DFT results

Q: What does WC give for Bi2CN2O2 (P-3m1) (remark: without LO-TO splitting)?
A: The maximum zone-center phonon frequency (no LO-TO splitting) is 2035 cm-1.

Task: estimate the r2SCAN+rVV10 result for Sc₂Fe₂Ge₃ (Cmcm, orthorhombic).
Answer: electronic density of states near the Fermi level (within about 0.4 eV) 0.553 states/eV per atom, degree of spin polarisation around E_F -29.34 % and maximum atom-resolved spin moment 2.656 Bohr magnetons

Task: estimate the PBEsol result for a sheet of ScSbSe3 (+1.6% biaxial strain in its plane).
Answer: min. optical phonon freq. at Γ (imag. as negative) 57.09 cm-1

Task: estimate the r2SCAN result for Cu₄AgGa (Cmmm, orthorhombic).
Answer: ΔE_f 0.02 eV per atom

Task: estimate the r2SCAN result for MoAu2 (Immm) (on the lattice of MoPd2).
Answer: electronic density of states near the Fermi level (within about 0.2 eV) 1.004 states/eV per atom and average v_F 3.430 10⁵ m/s

Task: estimate the HISS result for SrTiNiAs2 (I-4m2) (on the lattice of SrVNiAs2) (remark: doubtful).
Answer: calculated minimum direct band gap 0.740 eV

Q: What does r2SCAN give for Sc₁₂AlSn₃ (P4/mmm, tetragonal)?
A: The atomic volume is 22.7 Å3/atom.

Q: What does r2SCAN+rVV10 give for SnMoS₂Se₂ (C2/m, monoclinic)?
A: The electronic density of states near the Fermi level (within about 0.2 eV) is 0.535 states/eV per atom.

Task: estimate the r2SCAN result for TiNiGe (P6̄2m, hexagonal) (at 10 GPa).
Answer: electronic density of states near the Fermi level (within about 0.2 eV) 0.573 states/eV per atom

Task: estimate the PBEsol result for W7Ni (I4/mmm).
Answer: atomic volume 15.2 Å3/atom

Q: What does PET-MAD-S 1.6+D3(BJ) (machine-learned potential) give for HfZrO₂Se₂ (Pmm2, orthorhombic) (at 10 GPa)?
A: The atomic volume is 18.1 Å3/atom.

Q: What does HSE06 give for Ti₂Nb₂MoNi (P4mm, tetragonal)?
A: The calculated band gap is 0.00 eV.

Task: estimate the PBEsol result for Cs2LaRuO6 (Fm-3m).
Answer: min. optical phonon freq. at Γ (imag. as negative) 93.61 cm-1

Q: What does r2SCAN+D3(BJ) give for gray As (uniaxially strained by +2% along [11̄00])?
A: The min. optical phonon freq. at Γ (imag. as negative) is 169.9 cm-1.

Q: What does PBEsol give for Ga₁₃P₂ (R3̄m, rhombohedral)?
A: The ΔE_f is 0.07 eV per atom.

Task: estimate the HLE16 result for Ge₆H₁₄O₅ (C2, monoclinic) (at 3 GPa) (remark: doubtful).
Answer: harmonic mean of the directional hole effective masses 2.423 m₀